Calculated properties

Compound & System & Theory & Remark & Initial-state mean Bader charge of the surface oxygen atoms that go on to bond 1 added H [e] & Mean net atomic charge (Bader) after modification, surface O with 1 added H neighbours [e] & Mean d(O–Hf) of intact back bonds, pre-modification, surface O receiving 1 added H [Å] & Post-modification average O–Hf back-bond distance (unbroken bonds) at surface O sites with 1 added H [Å] \\
\hline
amorphous HfO2 with 6.7 OH/nm² after adsorption of 5.0 HF/nm² & 1.20 nm² cell & r2SCAN+rVV10 & a rebuilt layer, which a real surface needn't reach; one patch of a glass that a learned potential made & -1.30 & -1.27 & 2.133 & 2.213 \\